DFT results

[GGA-PBEsol] Y5InAl4 in P4/mmm, no. 123: mean atomic volume = 23.2 Å³ per atom
[GGA-PBEsol] iron diantimonide in Pnnm, no. 58, (010) face, 16.1 Å thin film (remark: doubtful): net magnetic moment μ = 0.14 μB/atom
[HSE] Ti2Rh in Cmcm, no. 63, (001) face, 8.7 Å thin film: WF = 4.41 eV
[r²SCAN] Zr2TiMo3N6 in P312, no. 149, neutral antisite Zr on the Mo sublattice (site 1 of 3), 36-atom supercell: average outward displacement of the defect's nearest neighbors = 0.026 Å, greatest distance moved by any host atom = 0.126 Å